Simulation summary

the gas-phase oxidative addition Ir(EtCp) + SiHCl3 → IrH(SiCl3)(EtCp) was studied in PW6B95-D3(BJ)//ωB97X-D3(BJ) (remark: the same calculation in ωB97M-V missed its lab check on transition metals' reaction enthalpies; strong spin-orbit coupling is left out; an atom bridges the metal and another atom in the product), where its enthalpy of reaction at 298 K equals -362.4 kJ/mol.
the gas-phase dissociative ionization e⁻ + ZrCl3(hfac) → ZrCl2(hfac) + Cl⁺ + 2 e⁻ (hfac: hexafluoroacetylacetonato) was studied in ωB97M-V//ωB97X-D3(BJ) (remark: not checked against measurements), where its E_th (thermochemical, 0 K) equals 16.69 eV.
The ligand transfer F* + Ga(CH3)3 → CH3* + GaF(CH3)2, which hands CH3 to a top Hf atom (originally bonded to 6 F) on amorphous HfF4 (1.39 nm² cell) was studied in ωB97M-V//r2SCAN+rVV10 (remark: not checked against measurements; one site of one small amorphous model), where its pre-reaction adsorption energy, negative for a bound state equals -0.90 eV, its energy of the separated products relative to the separated reactants equals 0.98 eV, its ΔE from separated reactants to adsorbed products, prior to desorption equals -0.93 eV and its E_des(product) equals 1.91 eV.
a regular C-O bond adjacent to the SiO2/4H-SiC(1-100) interface (0.4 Å into the amorphous SiO2 from interface 1, total charge 0, reaction: C-O + HF → C-F + H-O) was studied in r2SCAN+rVV10 (remark: one path at one site in one model; may include a change elsewhere in the stack; not checked against measurements), where its ΔE_IS vs. neutral site + HF(g) equals -0.41 eV, its energy at the top of the minimum-energy path relative to the unreacted neutral site and isolated HF equals 1.46 eV and its energy of the reaction-path end point relative to the neutral site and HF at infinite separation equals 0.71 eV.
Within r2SCAN ΔSCF on r2SCAN+rVV10 geometries, a C atom (bonded to H, 2 C and Ru; one of 4 alike) of intact adsorbed (2,4-dimethylpentadienyl)(ethylcyclopentadienyl)ruthenium on uncovered (110) face of molybdenum (adsorbate coverage of 0.89 per nm²) (remark: not checked against measurements; partly dissociated, with a bond stretched by over 18%) is found to have an initial-state part of the C 1s shift (relative to C bonded to H, 2 C and Ru in gaseous Ru(EtCp)(dmpd), a mean over 4 such atoms, after adding the adsorbate-free surface's work function) of 1.50 eV.
Within PBEsol, Mn/Cu(100) (single adatom, 1.5% biaxial compression) (remark: the same calculation in r2SCAN+rVV10 missed its lab check on metal adatoms) is found to have a ΔE_ads from the free atom (negative = exothermic) of -3.049 eV.
Within HSE06-D3(BJ)//r2SCAN+rVV10, the etch step (*O)SnF3 + H2O(g) → *OH + SnF3(OH)(g) (H2O breaking the last Sn-O back bond; once the site has reacted with 2 HF; Sn in place of the reacting Si atom; the site also has a dative bond to *OH) on α-cristobalite SiO2(101) surface with 4.9 single silanols/nm² (1.63 nm² surface cell) (remark: r2SCAN+rVV10 missed its lab check on barriers; a better way to the gas may need less; a higher saddle may lie on the way; other bonds change too; the saddle may be that of another motion) is found to have an overall E_a (max. rise from any state to a later one, incl. desorption) of 2.27 eV.
Within HSE06 on r2SCAN geometries, a Ga atom (bonded to 5 O; 3.44 Å from the defect) at an O vacancy (charge 0; the missing O was bonded to 1 In, 1 Ga and 1 Zn; nearest metals In at 2.3 Å, Zn at 2.3 Å, Ga at 2.6 Å, Ga at 2.6 Å and Zn at 3.2 Å) in In-Ga-Zn oxide (amorphous, 1:4:1 metal atomic ratio) (remark: such values missed their lab check; a learned potential made the glass; it may ionize in a larger cell; includes a lasting rearrangement of the glass) is found to have a gallium-71 quadrupolar coupling C_Q of -18.0 MHz.
A Zn atom (neighbours O at 1.91, 2.00 and 2.12 Å; H at 1.58 Å; nearest metal Zn at 2.92 Å; 1.58 Å from the defect) at an O vacancy with one H 2.2 Å away (charge -1; as H on metal; the missing O was bonded to 1 Ga and 3 Zn; the metals nearest to the vacant site are Zn at 1.5 Å, Zn at 1.9 Å, Zn at 2.1 Å, Ga at 2.3 Å and Ga at 3.4 Å) in amorphous ternary oxide containing gallium and zinc in a mole ratio of 1 to 1 was studied in HSE06 on r2SCAN geometries (remark: such values missed their lab check; a learned potential made the glass; the structure isn't a minimum in HSE06; metals trap two of the electrons), where its ⁶⁷Zn NQCC (C_Q) equals 28.0 MHz and its EFG asymmetry parameter η equals 0.79.
an O vacancy with added H near the interface of amorphous HfO2 on amorphous Al2O3 (0.1 Å into the amorphous Al2O3 from interface 1) was studied in r2SCAN (remark: one site in one model; a nearby site is lower; a lower state of another sort isn't counted; not checked against measurements), where its E_bind of H (isolated-atom reference, positive = stable against loss of the atom), same charge +1 with and without the atom equals 3.76 eV.
The Ag_Al defect in cubic AlSb was studied in DD-RSH-CAM (remark: a further charge may be stable), where its highest stable charge q equals 0.00 e and its lowest stable net charge equals -2 e.
Within r2SCAN+rVV10//rev-vdW-DF2, the overall reaction HfCl4 (g) + Si3H8 (g) → HfSi (s) + 2SiCl2 (g) + 4H2 (g) (remark: this method missed its lab check, putting depositions too far uphill) is found to have a reaction energy (electronic) of 3.89 eV, a free energy of reaction, ΔG_r, at 200 °C and a partial pressure of 1 bar for each gas of 1.49 eV, a free energy of reaction, ΔG_r, at 300 °C and a partial pressure of 1 bar for each gas of 1.04 eV and a free energy of reaction, ΔG_r, at 400 °C and a partial pressure of 1 bar for each gas of 0.59 eV.
Within LDA, the antipolar Pbca phase of HfO2 with Eu substituted on 12.5% of the cation sites and 3.12% of the O sites vacant for charge compensation (fully relaxed Hf28Eu4O62 supercell, one special quasi-random structure) (remark: not checked against measurements) is found to have an energy difference from the polar Pca2_1 phase, E − E(Pca2_1) of -2.2 meV per formula unit.
Within rev-vdW-DF2, the reaction Si3H8* → SiH3SiH2SiH2* + H* on Ni-terminated δ-Ni2Si(100) (axes b < a < c) precovered with 5.7 CO per nm² (surface cell area 1.05 nm²) (remark: this method missed its lab check on clean surfaces' barriers; the layer rearranges into a higher form than its reference, and a lower one may exist; it may split as it lands) is found to have an E_a from the adsorbed reactant of 0.05 eV.
Within ωB97M-V/SMD//B3LYP-D4, the aqueous oxidation of the Ge-Si bond of Ge(OH)3-SiH3 (a cluster model of SiGe) by H2O2 with NH3 (3 further explicit waters, etchant at 1 mol/L, its parts already together, multistep oxidation) (remark: this method missed its lab check; no saddle was found, so a constrained structure stands in for it) is found to have a relative free energy of TS2 at 25 °C (Ge-Si cleavage, separated reactants taken as zero) of 26.7 kJ/mol.
the aqueous cleavage of the Si-O bond of SiF3-OSiH3 (a cluster model of SiO2) by F⁻ (4 further explicit waters, etchant at 1 mol/L, an alternative to the lowest path found, associative path) was studied in ωB97M-V/SMD//B3LYP-D4 (remark: this method missed its lab check; rough, as a constrained structure stands in for a saddle), where its Gibbs free energy barrier at 25 °C (largest rise from the reactants or any preceding minimum) equals 31.9 kJ/mol.